hybrid DFT (HSE06) run on Cs2PuCl4 (space group I4/mmm, tetragonal) finished: calculated lowest direct bandgap = 0.88 eV
hybrid DFT (HSE06) run on Rb2KU2O7 (space group Cmcm, orthorhombic) finished: calculated lowest direct bandgap = 2.84 eV
hybrid DFT (HSE06) run on Bi3Ga5O12 (space group Ia-3d, cubic) finished: calculated lowest direct bandgap = 4.56 eV, calculated band gap including spin-orbit coupling = 3.78 eV, calculated SOC-corrected minimum direct gap = 3.94 eV
hybrid DFT (HSE06) run on NaTlSrF6 (space group P-31c, trigonal) finished: calculated lowest direct bandgap = 5.77 eV, calculated band gap including spin-orbit coupling = 5.74 eV, calculated SOC-corrected minimum direct gap = 5.74 eV